Calculated properties

rev-vdW-DF2 predicts that NH2NH on Mo(321) precovered with 1.2 ethylbenzene molecules per nm² (1.67 nm² cell, PhEt: ethylbenzene) has an adsorbate net charge from Bader charge analysis of -0.55 e, a change in surface work function after adsorption of -0.27 eV and a maximum harmonic vibrational wavenumber of the adsorbate of 3332 cm-1.

LAK on r2SCAN geometries gives an O atom (bonded to 3 In; 3.38 Å from the defect) at an O vacancy with one H 3.0 Å away (charge -1; as H on metal; the missing O was bonded to 2 In and 1 Zn; the metals nearest to the vacant site are In at 1.4 Å, In at 2.4 Å, Zn at 2.6 Å, Ga at 3.1 Å and In at 3.7 Å) in a-InGaZnO4 at a low density of 4.75 g/cm³ (remark: such values missed their lab check; a learned potential made the glass; metals trap two of the electrons, and in HSE06 such forms are almost never as stable as charge +1) a ¹⁷O C_Q of 5.27 MHz.

r²SCAN gives Ag-doped polar orthorhombic HfO2 (Pca2₁) with Ag on 6.25% of cation sites and charge-compensating vacancies on 4.69% of O sites (cell and ions relaxed to zero stress, single Hf30Ag2O61 SQS cell, single-domain state, 1 along the long axis, 3 along P measured from the fluorite phase) (remark: not checked against measurements) a piezoelectric modulus e33 of -0.70 C/m², a piezoelectric modulus e31 of -0.61 C/m², a piezoelectric modulus e32 of -1.28 C/m², a piezoelectric modulus e15 of 0.11 C/m² and a piezoelectric modulus e24 of 0.71 C/m².

rev-vdW-DF2 predicts that an ordered monolayer of the phosphonic acid C8H19O3P (R-PO(OH)2 → RPO3* + H2, R = octyl) on bare Ag(111) (3.47 molecules per nm², 1 per cell) (remark: this kind of calculation missed its lab check) has a d_SAM (top uncoated-surface atom to top adsorbate atom, excl. H) of 9.7 angstrom.

r²SCAN gives a Ga atom (bonded to 5 O; to 4 O without the defect; 4.00 Å from the defect) at interstitial H (charge +1; as a hydroxyl; nearest metals Ga at 2.4 Å, Ga at 2.5 Å, Ga at 2.9 Å, In at 3.0 Å and Ga at 3.1 Å) in amorphous In-Ga-O with In:Ga = 1:5 (remark: not checked against measurements; a learned potential made the glass; includes a lasting rearrangement of the glass; without the cell's charged background, about 0.2 eV higher per unit of positive charge; with the core hole its sign may differ) an initial-state Ga 1s core-level binding energy shift relative to the Ga average in the defect-free film of 0.32 eV and a Ga 1s BE shift (initial state only, same atom, defective minus pristine) of 0.11 eV.

r2SCAN+rVV10//rev-vdW-DF2 gives gaseous Al2(hmds)2(Me)2(NH2)2 in the saturated vapor over solid Al2(hmds)2(Me)2(NH2)2 (molecular crystal, space group P21/c, 2 formula units per primitive cell, hypothetical packing copied from the Ga analogue) (remark: the same calculation in rev-vdW-DF2 missed its lab check on differences between like compounds; melting and decomposition are ignored; a very soft mode may overstate the entropy and pressure) a y_i at T_sat(1 Torr) of 1.

rev-vdW-DF2 predicts that the reaction SiHCl3* → SiHCl2* + Cl* on Si-terminated CoSi2(111) precovered with 6.3 CH2CHCH2 per nm² (1.12 nm² cell) (remark: this method missed its lab check on clean surfaces' barriers; the surface itself rearranges; the search may have missed a lower arrangement of the layer; the barrier may be too low, as DFT didn't follow the whole path) has an intrinsic activation energy of the surface step, from the adsorbed reactant of 3.49 eV and an energy of the activated complex relative to the reactant in the gas phase of 3.06 eV.

r²SCAN predicts that an In atom (bonded to 6 O; 2.64 Å from the defect) at interstitial H (charge +1; as a hydroxyl; nearest metals Zn at 2.5 Å, Zn at 2.6 Å, Zn at 2.6 Å, In at 2.6 Å and In at 2.8 Å) in amorphous In-Zn-O with In:Zn = 1:1 (remark: not checked against measurements; a learned potential made the glass; without the cell's charged background, about 0.2 eV higher per unit of positive charge; with the core hole its sign may differ) has an initial-state In 1s core-level binding energy shift relative to the In average in the defect-free film of -0.03 eV and an In 1s BE shift (initial state only, same atom, defective minus pristine) of -0.12 eV.